First-principles data

Crystal & Space group & Theory & Result \\
\hline
Ca₈PtSn₂ & C2/m & r2SCAN & dNN(Ca–Pt) 2.94 Å; dNN(Ca–Sn) 3.21 Å \\
SrSiF6 & R-3 & r2SCAN & dNN(Si–F) 1.69 Å; dNN(Sr–F) 2.45 Å \\
V₂Ru₅AlB₂ & P4/mbm & r2SCAN & dNN(Ru–B) 2.12 Å; dNN(Ru–Al) 2.51 Å; dNN(V–B) 2.54 Å \\
NaAgUS3 & P21/m & r2SCAN & dNN(Ag–S) 2.51 Å; dNN(U–S) 2.62 Å; dNN(Na–S) 2.80 Å \\
SmPdCd & P-62m & r2SCAN & dNN(Pd–Cd) 2.77 Å; dNN(Sm–Pd) 3.05 Å \\
Ba₃PbCl₈ & I4/mmm & r2SCAN+rVV10 & dNN(Pb–Cl) 3.05 Å; dNN(Ba–Cl) 3.14 Å \\
Ca₂ZnSn & Fm-3m & r2SCAN & dNN(Ca–Sn) 3.25 Å; dNN(Ca–Zn) 3.25 Å \\
RaU₂O₇ & I4₁/amd & r2SCAN & dNN(U–O) 1.87 Å; dNN(Ra–O) 2.93 Å \\
La₆AsTe₃S₂ & C2/m & r2SCAN+rVV10 & dNN(La–S) 2.95 Å; dNN(La–As) 2.99 Å; dNN(La–Te) 3.25 Å \\
Sr₂Ag₄Zn₃Ga & P-4m2 & r2SCAN & dNN(Ag–Zn) 2.58 Å; dNN(Ag–Ga) 2.64 Å; dNN(Sr–Zn) 3.45 Å \\
Mg₂Ni₃Ga & P6₃/mmc & r2SCAN & dNN(Ni–Ga) 2.40 Å; shortest Ni–Ni distance 2.40 Å; dNN(Mg–Ni) 2.76 Å \\
LiYMg₂S₄ & P2/m & r2SCAN & dNN(Mg–S) 2.56 Å; dNN(Li–S) 2.62 Å; dNN(Y–S) 2.69 Å \\